Calculated properties

Q: What does MACE-MPA-0 (machine-learned potential) give for Fe₈V in I4/mmm, No. 139?
A: The K0 is 197 GPa.

Task: estimate the PET-OMAD-S (machine-learned potential) result for Ir₂BaBAs in I4mm, No. 107.
Answer: K0 91 GPa

Q: What does r²SCAN give for Pd2CuAl in Pmmm?
A: The K0 is 174 GPa.

Q: What does GGA-PBEsol give for Ga₂Ge₂O₇ in P2₁/c, No. 14?
A: The K0 is 108 GPa.